Simulation summary

[r2SCAN on HSE06 geometries] 4H-SiC [P63mc], vanadium (V, which isn't a vacancy) on Si's site next to a vacancy of Si, 4H polytype, charge -1, spin 1, on the hexagonal site of Si and the quasi-cubic site of Si, about Cs symmetry, nucleus: V with 4 C at 1.77 to 2.01 Å, part of the defect, 3.1 Å from the atom with the most spin (remark: not checked against measurements): quadrupole coupling constant e²qQ/h for ⁵¹V = 6.82 MHz
[r2SCAN on HSE06 geometries] orthorhombic Si2N2O [Cmc21], vanadium incorporated on the Si sublattice, charge 0, spin 1/2, about C1 symmetry, nucleus: V with 1 O at 1.75 Å and 3 N at 1.84 to 1.85 Å, part of the defect and with the most spin (remark: not checked against measurements): quadrupole coupling constant e²qQ/h for ⁵¹V = -6.14 MHz